Crystal, Case, Method, Remark, Mean bond length ⟨r⟩ of the stretching bonds [Å]
H-terminated Si(110) (one H per surface Si atom), "band of the antisymmetric Mo-O stretch of O bonded to Mo (one mode per cell) at the reacting site after the step Si-H* + MoO2Cl2 → Si-MoO2Cl* + HCl, 1.3 nm² surface cell", rev-vdW-DF2, the product may have lower forms, 1.698
otherwise H-covered 3C-SiC(001)-2×1, "band of the C-C stretch of CH bonded to C and Si (one mode per cell) at the reacting site after the step C2H2(g) → C2H2* (at the two atoms of one dimer (bare Si and bare Si)), 1.5 nm² cell", rev-vdW-DF2, the product may have lower forms, 1.365
2×1 Si0.25Ge0.75(001) with an adlayer of hydrogen everywhere but the reacting site, "band of the Si-Si stretch of SiH3 bonded to Si (mixed with the motion of the slab's own bonds; 2 modes per cell) at the reacting site after the step Si2H6(g) → SiH3* + SiH3* (at the two atoms of one dimer (bare Si and bare Si)), 2.5 nm² surface cell", rev-vdW-DF2, the product may have lower forms, 2.344
GaN(10-10) passivated with one OH group on every outermost Ga and one H atom on every outermost N, "band of the O-H stretch of weakly hydrogen-bonded OH bonded to Ga (6 modes per cell), 1.0 nm² surface cell", rev-vdW-DF2, -, 0.979